First-principles data

With PW6B95-D3(BJ)//ωB97X-D3(BJ), we obtain for the homogeneous gas-phase protolytic reaction between Sn(CH3O)Cl3 and CH3OH producing Sn(CH3O)2Cl2 and HCl a reaction enthalpy ΔHr (298 K) of 56.7 kJ/mol. Calculations on the Rh(CO)2 + GeH3Cl abstraction channel of the gas-phase RhCl(CO)2 + GeH3 reaction with PW6B95-D3(BJ)//ωB97X-D3(BJ) (remark: the same calculation in ωB97M-V missed its lab check on transition metals' reaction enthalpies) yield a reaction enthalpy ΔHr (298 K) of -57.3 kJ/mol. Calculations on the homogeneous gas-phase protolytic reaction between W(NH2)Cl5 and NH3 producing W(NH2)2Cl4 and HCl with r2SCAN-D4//ωB97X-D3(BJ) (remark: the same calculation in ωB97M-V missed its lab check on transition metals' reaction enthalpies) yield a reaction enthalpy ΔHr (298 K) of 1.1 kJ/mol. Calculations on the homogeneous gas-phase protolytic reaction between SiH2I2 and CH3C(O)OH producing SiH2IOC(CH3)(O) and HI with PW6B95-D3(BJ)//ωB97X-D3(BJ) yield a reaction enthalpy ΔHr (298 K) of -6.1 kJ/mol.